First-principles data

We ran DD-RSH-CAM on a neutral N-on-C antisite defect in tetragonal Al4CN2O (I-42m) (40-atom host supercell) (remark: doubtful) and found that its total spin moment per cell is 0.000 Bohr magnetons and its largest on-site spin moment is 0.000 Bohr magnetons.

When neutral interstitial vanadium in hexagonal TaV3Te8 (P-6m2) (supercell size: 36 atoms, reference: pure elements) is calculated with rVV10, the energy of formation is 0.64 eV.

We ran DFT (r2SCAN) on a neutral La vacancy in monoclinic LaRhSb2 (C2/m) (32-atom host supercell) and found that its DOS near EF (about ±0.4 eV) is 0.646 states/eV per atom.

When Br substituting for I (2-fold site) in a sheet of ScOI (25% Br) is calculated with DFT (r2SCAN) (remark: doubtful), the valence band maximum below the vacuum level is 6.14 eV.

We ran DFT (r2SCAN) on Sc6CuTeSe (P-6) and found that its aggregate shear-wave velocity VS is 3.180 km s⁻¹ and its Debye temperature derived from elastic moduli is 381.4 K.

When the (101) surface of NbRu3Ge2 (P4/mmm) (11.4 Å film) is calculated with DFT (r2SCAN), the mean nearest-neighbor separation is 2.535 Å, the slab thickness d between the centres of the outermost atoms is 10.61 Å and the closest atom–atom distance is 2.437 Å.

When the (110) surface of InGaSb2 (Pmc21) (7.7 Å film) is calculated with SCAN+rVV10 (remark: doubtful: it includes the strain energy of another functional's geometry), the specific surface energy is 0.51 J/m^2.

We ran DFT (PBEsol) on CoCuAl (P21/m) (remark: without LO-TO splitting) and found that its highest phonon wavenumber at q = 0 (without LO–TO splitting) is 334 cm-1.

We ran rVV10 on a sheet of TiSnSe4 (P2/c) (1 layer) and found that its valence band maximum below the vacuum level is 5.89 eV.

When the (10-11) rhombohedral Cu2Ni3Ge2 surface (R-3m) (film thickness 10.1 Å) is calculated with hybrid DFT (HSE06), the vacuum work function is 4.73 eV.

When the (001) monoclinic Mg2GeSi2O8 surface (C2/m) (film thickness 7.6 Å) is calculated with optB88-vdW, the electron affinity (EA) is 4.72 eV.

We ran DFT (PBEsol) on Ga replacing Si in orthorhombic Fe5Si (Cmmm) (1 out of 6) and found that its DOS near EF (about ±0.4 eV) is 0.955 states/eV per atom, its spin polarization near the Fermi level is 18.82 %, its total spin moment per cell is 52.91 Bohr magnetons and its largest on-site spin moment is 2.236 Bohr magnetons.

When the (11-20) rhombohedral AgTlO2 surface (R-3m) (film thickness 12.0 Å) is calculated with hybrid DFT (HSE06), the theoretical band-gap energy is 0.72 eV.

We ran DFT (PBEsol) on a neutral I vacancy (site 2 of 3) in CsBe2I5 (C2) (32-atom cell) and found that its mean outward displacement of first-shell atoms from the defect site is -0.046 Å and its largest displacement magnitude among host-lattice atoms is 0.150 Å.

When a thin (100)-oriented layer of SrIr2Si2 (roughly 8 angstroms thick, using the ordered phase's crystallographic axes, outermost iridium atoms replaced by ruthenium) is calculated with DFT (r2SCAN), the vacuum work function is 3.63 eV.

We ran DFT (r2SCAN) on orthorhombic ordered Ti2MnRh2AuAl0.5Ga1.5 (Fmm2) and found that its density is 9.833 g/cm^3, its mean nearest-neighbor separation is 2.594 Å, its unit cell dimension a is 8.450 Å, its b is 8.464 Å, its c is 12.68 Å and its average distance between Ga and its 13 nearest neighbours is 2.776 Å.